Computed values

AlAs<sub>8</sub>Ga<sub>7</sub> (space group F-43m), point defect Cl<sub>As</sub>, ordered alloy, 16e site, 4 Ga neighbours at a mean 2.46 Å by r2SCAN => Bader charge on Cl for defect charge state q = +2 -0.67 e, Bader charge on Cl for defect charge state q = 0 -0.70 e